Calculated properties

## MgS in R3m, no. 160
GGA-PBEsol results
static εr: 7
experimental value: MgS (rock salt, Fm-3m): static permittivity = 11

## TiNiSn in P63/mmc, no. 194
HSE06 hybrid DFT results
calculated band-gap energy: 0.0 eV

## CsHgInCl6 in P312, no. 149
MS-B86bl results
electron effective mass: 0.97 mₑ

## BaCa4Bi2O2 in Pmm2, no. 25
MACE-MPA-0 (machine-learned potential) results
atomic volume: 27 Å3/atom

## Li8PoTe3 in Pm-3m, no. 221
r2SCAN+rVV10 results
atomic volume: 23 Å3/atom

## Sr3Cu2AgAs3 in R32
PET-OMat-S (machine-learned potential) results
B0: 53 GPa

## AlNbO4 in P2/c, no. 13
GGA-PBEsol results
remark: doubtful
directionally averaged hole effective mass (harmonic mean): 2.079 mₑ

## Mn2FeGe in F-43m
GGA-PBEsol results
remark: doubtful
formation energy: -0.2 eV per atom